* substrate-free HfO₂ film 5 cation layers thick, cut parallel to the (101) plane of the tetragonal P42/nmc crystal, hkl in the 3.6 × 3.6 × 5.2 Å cell setting, 2×1 surface supercell, pristine surfaces: r2SCAN+rVV10 (remark: not checked against measurements) surface stress along the cell's 14.26 Å edge (positive if tensile) 6.09 N/m, surface stress perpendicular to the cell's 14.26 Å edge (positive if tensile) 5.32 N/m, magnitude of the shear surface stress along the cell's 14.26 Å edge 0.01 N/m